DFT results

Formula & Space group & System & Functional & Remark & Result \\
\hline
Zr₅SiSb₃ & No. 193 & single cobalt impurity atom & DFT (r2SCAN) & it replaces Si; with a chemical potential of -1.56 eV for the replaced atom & ΔH_sol (elemental solute reference) -0.60 eV \\
SrGeO₃ & No. 2 & lanthanum substitutional on strontium (LaSr), on the 2i (0.25, 0.5, 0.01) site & r²SCAN with HSE06 band edges & further charges may be stable & unpaired electron count at charge +1 0.00; unpaired electron count at charge 0 1 \\
L12 InNi₃(110) slab & - & terminated by half a layer of Ni, with NiIn beneath & DFT (r2SCAN) & - & outward relaxation of surface Ni atoms relative to the slab center -0.36 Å \\
Zr6FeTe2 & P-62m & (10-10) surface, ending in Zr over Te & DFT (r2SCAN) & - & work function Φ 3.50 eV \\
zircon-type HfSiO₄ & No. 141 & diffusion of interstitial iron, +3 charge state, unpaired electrons: 5 & hybrid DFT (HSE06) & - & ΔEm ([0 0 1] direction) 0.41 eV \\
cubic Mo₄GaS₈ & - & neutral molybdenum vacancy (VMo), Mo-rich limit & DFT (r2SCAN) & - & ΔEf 2.87 eV \\
kiddcreekite (WSnCu6S8) & - & samarium atom occupying a copper lattice site & DD-RSH-CAM & further charges may be stable; 4f levels left out & (+2/+1) level relative to the valence band maximum 0.87 eV; (+2/+1) level's depth below the conduction band minimum 1.31 eV; (+1/0) level relative to the valence band maximum 1.51 eV; donor ionization energy (+1/0) 0.67 eV \\
Ag₁₀Si₄O₁₃ & No. 2 & electron self-trapping & DFT (r2SCAN) & no self-trapped carrier was found & polaron stabilization energy 0.00 eV \\
AlN & No. 136 & native aluminum interstitial (Alᵢ) & r²SCAN with HSE06 band edges & - & (0/−1) level's depth below the conduction band minimum 0.44 eV \\
BaOs2P2 & I4/mmm & (101) surface, ending in P over Os & DFT (r2SCAN) & - & outward relaxation of surface P atoms relative to the slab center -0.01 Å \\
trigonal Te & P3121 & Te migration by the vacancy mechanism, path: the easiest that leads in all three directions & r²SCAN+rVV10 on a learned potential's paths & - & Em (3D) 0.76 eV \\
BaHfB₂O₆ & No. 167 & potassium substitutional on barium (KBa) & r²SCAN with HSE06 band edges & further charges may be stable & 0–0 transition energy for electron capture starting from charge state 0 5.50 eV; lattice reorganization energy λ (e⁻ capture, initial q = 0) 1.40 eV; mean phonon energy Eph for capture of an electron by the 0 charge state 78 meV; classical barrier for electron capture by multiphonon emission at a center of charge 0 3.01 eV; emission peak energy for radiative electron capture in charge state 0 4.10 eV; emission FWHM at 300 K for electron capture in charge state 0 0.82 eV \\
Fe₂YBaO₅(103) slab & No. 123 & O-terminated, with Fe, O, YO₀.₅ (out of YO) and O beneath, from the bulk band edges & r²SCAN+U & - & electron affinity χ 3.45 eV \\
Ga0.244In0.756Sb & F-43m & random alloy & r²SCAN+rVV10 & - & mixing energy per atom (ΔE_mix) 9.4 meV per atom; regular solution parameter Ω 0.102 eV per shared site; D_calc 5.67 g/cc; departure of the cell volume from Vegard's law (positive if larger) 0.0 % \\
Ga₂InTe₃ & No. 12 & electron self-trapping & r²SCAN+rVV10 & no self-trapped carrier was found & polaron stabilization energy 0.00 eV \\
zinc-blende BN & - & magnesium–magnesium defect pair (MgB–MgB) & hybrid DFT (HSE06) & shallow levels aren't counted & highest stable charge state 0 e; minimum stable defect charge q -2 e \\